At the SOGGA level, the (101) face of Al$_{4}$Zn$_{4}$Mg$_{5}$ (space group I4/m) (3.8 Å thick film) shows a work function Φ of 3.73 eV.
At the HSE06 level, the (110) face of Ni$_{4}$Pt (space group I4/m) (8.0 Å thick film) shows a work function Φ of 4.07 eV.
According to PBEsol, the (110) face of BiO$_{2}$ (space group C2/c) (15.4 Å thick film) has a work function Φ of 5.39 eV.
According to HSE06, the (001) face of GaPd$_{8}$Te$_{2}$ (space group P$\bar{1}$) (12.7 Å thick film) (remark: doubtful: the cells may differ in a second way, such as a distortion that only some of them made, so their differences needn't come from the stated change) has a work function Φ of 4.83 eV.
At the PBEsol level, the (11$\bar{2}$0) face of Ga$_{2}$Pt$_{2}$ScCa (space group P$\bar{3}$m1) (6.6 Å thick film) shows a work function Φ of 3.70 eV.
According to r²SCAN+D3(BJ)-ATM, the (110) face of Ag$_{5}$ZrSc$_{4}$ (space group P4/mmm) (9.5 Å thick film) has a work function Φ of 3.67 eV.
According to HSEsol, the (010) face of Ta$_{3}$Zr$_{2}$Ge$_{4}$ (space group P2$_{1}$/c) (13.9 Å thick film) has a work function Φ of 3.67 eV.
At the PBEsol level, the (001) surface of LaNiCu2 (space group P-1) (12.0 Å film) shows a work function Φ of 4.23 eV.
According to MS-PBEl, the (0001) face of AlGa$_{2}$Pt$_{2}$ (space group P$\bar{3}$m1) (10.3 Å thick film) has a work function Φ of 4.30 eV.
At the r²SCAN level, the (110) face of Mo$_{4}$VTa$_{5}$ (space group P4/mmm) (6.8 Å thick film) shows a work function Φ of 4.80 eV.
At the HISS level, the (110) face of Al$_{5}$TaTi$_{4}$ (space group P4/mmm) (5.9 Å thick film) shows a work function Φ of 4.23 eV.
According to HSE06, the (100) surface of NbMoN (space group P4/nmm) (7.7 Å film) has a work function Φ of 3.73 eV.
At the r²SCAN level, the (110) face of AgTeSe$_{4}$ (space group P2/c) (4.0 Å thick film) shows a work function Φ of 5.04 eV.
According to mBEEF, the (111) surface of CrIr3 (space group Pm-3m) (4.4 Å film) (remark: doubtful) has a work function Φ of 5.25 eV.
According to PBEsol, the (100) face of tetragonal perovskite NbSrO$_{3}$ (space group I4/mcm) (5.7 Å thick film) has a work function Φ of 2.92 eV.
According to r²SCAN, the (100) face of ZrCaP (space group P4/nmm) (10.2 Å thick film) has a work function Φ of 3.45 eV.
According to PBEsol, a (100) thin film of Ni$_{2}$CoTa (t ≈ 7 Å, outermost Co atoms replaced with Mn) has a work function Φ of 4.53 eV.
According to HSE06, the (110) face of CuAg$_{9}$ (space group P4/m) (4.5 Å thick film) (remark: doubtful: the k-mesh, or the interpolation on it, may be too coarse) has a work function Φ of 3.97 eV.
At the r²SCAN+D3(BJ)-ATM level, the (100) face of MoNb$_{7}$ (space group I4/mmm) (4.6 Å thick film) shows a work function Φ of 4.46 eV.
At the PBEsol level, the (11-20) surface of Sc4Ir2Si (space group R-3m) (11.3 Å film) shows a work function Φ of 3.65 eV.
According to r²SCAN, the (100) surface of Cu4As (space group I4/m) (8.7 Å film) has a work function Φ of 4.38 eV.
According to HSE06, the (100) face of Ba$_{2}$O (space group P4/nmm) (10.1 Å thick film) has a work function Φ of 2.12 eV.
At the HSE06 level, the (101) surface of HfTi2Si2 (space group P4/mbm) (7.5 Å film) shows a work function Φ of 3.75 eV.
According to MS-B86bl, the (10$\bar{1}$0) face of AuPd$_{2}$Ba (space group R$\bar{3}$m) (6.7 Å thick film) has a work function Φ of 3.07 eV.
At the HSE06 level, a (100) thin film of TaLaGe (slab thickness of about 8 Å, indexed in the ordered cell, La atoms nearest the surface replaced with Ce) (remark: doubtful: this k-mesh is coarse for a metal) shows a work function Φ of 3.50 eV.
According to HSE06, the (110) face of InLaMgSr (space group P4mm) (13.9 Å thick film) has a work function Φ of 3.23 eV.
According to r²SCAN, the (100) face of NiPtRhW (space group I$\bar{4}$m2) (3.8 Å thick film) has a work function Φ of 5.18 eV.
At the r²SCAN level, the (001) face of Rh$_{2}$Ru (space group I4/mmm) (22.7 Å thick film) shows a work function Φ of 4.79 eV.
At the HSE06 level, the (10$\bar{1}$0) face of SnTi$_{6}$Sb$_{2}$ (space group P$\bar{6}$2m) (12.4 Å thick film) shows a work function Φ of 3.79 eV.
At the PBEsol level, the (110) face of BiGaPt$_{2}$Zr$_{2}$ (space group I$\bar{4}$2d) (11.2 Å thick film) shows a work function Φ of 3.99 eV.
At the r²SCAN+SOC level, the (100) face of CoYb$_{3}$ (space group Pnma) (3.6 Å thick film) shows a work function Φ of 2.51 eV.
According to rVV10, the (110) face of SnCoRhTi (space group F$\bar{4}$3m) (4.4 Å thick film) (remark: not the ground state) has a work function Φ of 4.30 eV.